1. AuGeAs [C2]: SevenNet-l3i5 (machine-learned potential) highest zone-centre vibration of the computed cell 238.3 cm⁻¹
2. RaCaSeTe [R3m]: r2SCAN meta-GGA highest zone-centre vibration of the computed cell 187.3 cm⁻¹
3. SrMg2PAs [Cm]: r2SCAN meta-GGA highest zone-centre vibration of the computed cell 335.6 cm⁻¹
4. cubic BaTiO<sub>3</sub> [Pm-3m]: r2SCAN meta-GGA highest zone-centre vibration of the computed cell 749.1 cm⁻¹